Computed values

formula; symmetry; system; functional; mean density of states in a window of roughly ±0.4 eV centred on EF [states/eV per atom]; spin polarisation in the vicinity of the Fermi level [%]; largest on-site spin moment [μB]
Nb3VO8; P2/m, No. 10; under biaxial strain of -4.5% in the (001) plane; r2SCAN+rVV10; 0.320; 33.43; 1.739